cesium strontium iodide (Cmcm), window: 50 200; r2SCAN+rVV10; phonon frequency ω of the strongest Raman-active mode with 50 < ω < 200 cm⁻¹: 87 cm⁻¹; Raman efficiency of the most intense line between 50 and 200 cm⁻¹: 40.0 10⁻⁹ per cm and steradian; total Raman scattering efficiency in the 50–200 cm⁻¹ range (excluding LO modes): 62.8 10⁻⁹ per cm and steradian; area of the strongest Raman peak at 50–200 cm⁻¹ normalized to the total area above 50 cm⁻¹ (LO phonons omitted): 64 %; highest zone-centre vibrational wavenumber excluding the longitudinal-optical (LO) shift: 137 cm⁻¹